Simulation summary

With RPA@PBEsol, we obtain for WSTe (P-6m2) (remark: doubtful: it includes the strain energy of another functional's geometry) a formation energy of -0.46 eV atom⁻¹.
With r2SCAN meta-GGA, we obtain for LiFeBr<sub>4</sub> (I-4) a formation energy of -1.18 eV atom⁻¹.
With SevenNet-l3i5+D3(BJ) (machine-learned potential), we obtain for Ba2MgAlBO6 (R3m) a formation energy of -2.76 eV atom⁻¹.
With r2SCAN meta-GGA, we obtain for In<sub>3</sub>B<sub>2</sub>P<sub>3</sub>As<sub>2</sub> (Imm2) a formation energy of 0.01 eV atom⁻¹.
With WC, we obtain for Li5Pt (P4/mmm) a formation energy of -0.20 eV atom⁻¹.
Calculations on La<sub>3</sub>CuSiSe<sub>7</sub> (P6<sub>3</sub>) with vdW-DF3-opt1 yield a formation energy of -1.49 eV atom⁻¹.
Calculations on Ti<sub>3</sub>V<sub>3</sub>Mo<sub>2</sub>WCo<sub>3</sub> (Imm2) with rev-vdW-DF2 (remark: doubtful: it includes the strain energy of another functional's geometry) yield a formation energy of -0.19 eV atom⁻¹.
With DFT-LDA, we obtain for Ga<sub>4</sub>PAsSb<sub>2</sub> (Pmm2) a formation energy of -0.22 eV atom⁻¹.
With TM, we obtain for CsRbLa<sub>2</sub>O<sub>4</sub> (P-6m2) a formation energy of -2.69 eV atom⁻¹.
With MACE-MPA-0 (machine-learned potential), we obtain for Pb<sub>3</sub>Hf<sub>2</sub>TiO<sub>9</sub> (P3m1) a formation energy of -2.63 eV atom⁻¹.
With DFT-LDA, we obtain for CdAl2S4 (P-42m) a formation energy of -1.05 eV atom⁻¹.
Calculations on SrCa2P2 (P-3m1) with DFT (PBEsol) yield a formation energy of -1.16 eV atom⁻¹.
Calculations on BaGeSb (P-6m2) with PET-MAD-S 1.6 (machine-learned potential) yield a formation energy of -0.69 eV atom⁻¹.
With HSE06 hybrid DFT, we obtain for Mo2S3Se (Imm2) a formation energy of -0.64 eV atom⁻¹.
Calculations on TaRe<sub>3</sub> (P4/nmm) with SevenNet-0 (machine-learned potential) yield a formation energy of -0.17 eV atom⁻¹.
With optPBE-vdW, we obtain for VTa<sub>2</sub>NbC<sub>4</sub> (Cmmm) (remark: doubtful: it includes the strain energy of another functional's geometry) a formation energy of -0.61 eV atom⁻¹.
Calculations on CaZn<sub>2</sub>GaAl (Imm2) with MS2 (remark: doubtful: it includes the strain energy of another functional's geometry) yield a formation energy of -0.31 eV atom⁻¹.
With DFT (PBEsol), we obtain for Mn2Co3Al (Cmmm) a formation energy of -0.21 eV atom⁻¹.
With r2SCAN meta-GGA, we obtain for MgAg<sub>2</sub>SnTe<sub>4</sub> (I-4) a formation energy of -0.39 eV atom⁻¹.
With DFT (PBEsol), we obtain for AlTe (I4/mcm) a formation energy of -0.15 eV atom⁻¹.
With SevenNet-0 (machine-learned potential), we obtain for HfRhNiSn (F-43m) a formation energy of -0.63 eV atom⁻¹.
With HSE06 hybrid DFT, we obtain for WPtNi (I4mm) a formation energy of -0.09 eV atom⁻¹.
Calculations on MnCo<sub>4</sub>Ga<sub>3</sub> (R-3m) with optB86b-vdW (remark: doubtful: it includes the strain energy of another functional's geometry) yield a formation energy of -0.27 eV atom⁻¹.
Calculations on KPN₂ (Fd3̄m) with RPA@r2SCAN yield a formation energy of -0.52 eV atom⁻¹.